Simulation summary

DFT (PBEsol) gives Ti$_2$Nb$_2$V$_3$Zn$_5$ (P$\bar{6}$m2) an E$_{form}$ of -0.14 eV atom⁻¹.
r2SCAN meta-GGA gives Er2Cu2In (P4/mbm) a compression modulus of 83 GPa.
r2SCAN meta-GGA gives GaAlSi2As2 (P3m1) a V/N of 21.9 Å³ per atom.
r²SCAN+U, with HSE06's ε∞ gives Na$_8$Cu$_4$Ti$_3$SnO$_{16}$ (P$\bar{1}$) a total (electronic + ionic) dielectric constant of 19.8.